HSE run on SiO2 on Si0.75Ge0.25(110) strained to the silicon lattice, Si dangling bond (backed by three Si, a centre of the Pb family) with added SH near the interface, Si0.75Ge0.25 side of interface 2, d = 0.8 Å (remark: one site in one model; the site was built around H, so may be tight; a lower structure may be missing; not checked against measurements) finished: EB vs. free SH radical, positive if bound, constant charge 0 = 1.74 eV, Eb (positive = bound) vs. free SH radical, EF = E_VBM of Si0.75Ge0.25 = 1.74 eV, binding energy (positive if bound) relative to a free SH radical, Fermi level at mid-gap of Si0.75Ge0.25 = 1.74 eV, SH dissociation energy to the free SH radical, Fermi level at the conduction-band edge of Si0.75Ge0.25 = 1.70 eV
HSE run on Ga dangling bond (backed by two As and one O) with added SH near the interface of Al2O3 on Ga-terminated GaAs(001), 0.7 Å from interface 1 into the GaAs, whose upper (001) face is cation-terminated and abuts Al2O3 (remark: one site in one model; the site was built around H, so may be tight; a lower structure may be missing; the passivant also bonds to other atoms; not checked against measurements) finished: EB vs. free SH radical, positive if bound, constant charge 0 = 2.66 eV, Eb (positive = bound) vs. free SH radical, EF = E_VBM of GaAs = 1.51 eV, binding energy (positive if bound) relative to a free SH radical, Fermi level at mid-gap of GaAs = 2.14 eV, SH dissociation energy to the free SH radical, Fermi level at the conduction-band edge of GaAs = 2.52 eV